First-principles data

[vdW-DF3-opt2] La3RhPt2In3 [P-62m]: electronic density of states near the Fermi level (within about 0.2 eV) = 0.755 states/eV per atom
[hybrid DFT (HSE06)] TiV2 [P63/mmc], (10-10) surface, 8.7 Å film: electronic density of states near the Fermi level (within about 0.2 eV) = 0.809 states/eV per atom
[DFT (PBEsol)] Sn4SbAs2 [I-42m], (101) surface, 15.7 Å film: electronic density of states near the Fermi level (within about 0.2 eV) = 0.411 states/eV per atom
[HSE06+D3(BJ)] TaMo4Se10 [P1], freestanding sheet, N = 2 layers: electronic density of states near the Fermi level (within about 0.2 eV) = 0.252 states/eV per atom
[DFT (LDA)] LaBi2Sb2 (100) [Cmcm], 9.0-Å-thick slab: electronic density of states near the Fermi level (within about 0.2 eV) = 0.614 states/eV per atom
[vdW-DF3-opt1] ordered Mg0.75Zn0.25Ga (100) [Immm], 7.5-Å-thick slab (remark: doubtful): electronic density of states near the Fermi level (within about 0.2 eV) = 0.367 states/eV per atom
[r2SCAN+SOC] Y3Bi2S [P-3m1]: electronic density of states near the Fermi level (within about 0.2 eV) = 0.325 states/eV per atom
[DFT (r2SCAN)] Sr4In2Ga, (10-11) slab, thickness ≈ 14 Å, indices referred to the ordered cell: electronic density of states near the Fermi level (within about 0.2 eV) = 0.958 states/eV per atom
[HSE12s] Y3Co2Sn3 (010) [C2/m], 4.3-Å-thick slab: electronic density of states near the Fermi level (within about 0.2 eV) = 0.711 states/eV per atom
[DFT (r2SCAN)] Ni5Al, (010) slab, roughly 11 Å in thickness, corresponding to a {110} face of the cubic parent: electronic density of states near the Fermi level (within about 0.2 eV) = 0.929 states/eV per atom, degree of spin polarisation around E_F = -52.67 %, highest spin magnetic moment among all atomic sites = 0.569 μ_B
[optB88-vdW] Y5HfN6 [C2/m], (010) surface, 10.1 Å film: electronic density of states near the Fermi level (within about 0.2 eV) = 0.263 states/eV per atom
[AM05] Ag2Al [P4/nmm] (remark: doubtful): electronic density of states near the Fermi level (within about 0.2 eV) = 0.299 states/eV per atom
[DFT (r2SCAN)] Cu2InSn [Pmmn]: electronic density of states near the Fermi level (within about 0.2 eV) = 0.326 states/eV per atom
[DFT (r2SCAN)] Ni2AuSn4 (11-20) [R-3m], 4.2-Å-thick slab (remark: doubtful): electronic density of states near the Fermi level (within about 0.2 eV) = 0.486 states/eV per atom
[hybrid DFT (HSE06)] Ru2NiCu [P4/mmm]: electronic density of states near the Fermi level (within about 0.2 eV) = 0.728 states/eV per atom, mean carrier speed at the Fermi energy = 4.894 10⁵ m/s
[DFT (r2SCAN)] Ba3In2Ge2 [Immm], (100) surface, 8.9 Å film: electronic density of states near the Fermi level (within about 0.2 eV) = 0.860 states/eV per atom
[DFT (r2SCAN)] ordered Ta0.625Nb0.375 [P4/mmm]: electronic density of states near the Fermi level (within about 0.2 eV) = 1.389 states/eV per atom
[HSE12s] Ti2TaNi2Al5 [P4/mbm], (100) surface, 8.6 Å film: electronic density of states near the Fermi level (within about 0.2 eV) = 0.283 states/eV per atom
[hybrid DFT (HSE06)] Ti3CoSi2 (001) [Pnnm], 11.2-Å-thick slab: electronic density of states near the Fermi level (within about 0.2 eV) = 0.625 states/eV per atom
[hybrid DFT (HSE06)] Te (001) [Pm-3m], 9.5-Å-thick slab (remark: doubtful): electronic density of states near the Fermi level (within about 0.2 eV) = 0.542 states/eV per atom
[DFT (r2SCAN)] V2WB6 [P6/mmm] (remark: doubtful): electronic density of states near the Fermi level (within about 0.2 eV) = 0.370 states/eV per atom
[hybrid DFT (HSE06)] BaCuCrAs2 [I-4m2], (100) surface, 8.1 Å film: electronic density of states near the Fermi level (within about 0.2 eV) = 0.196 states/eV per atom, degree of spin polarisation around E_F = 99.13 %, highest spin magnetic moment among all atomic sites = 3.377 μ_B
[MS-PBEl] Sc2S (101) [P4/nmm], 10.1-Å-thick slab: electronic density of states near the Fermi level (within about 0.2 eV) = 0.885 states/eV per atom
[hybrid DFT (HSE06)] Au2Cu2SnBi [I4mm]: electronic density of states near the Fermi level (within about 0.2 eV) = 0.261 states/eV per atom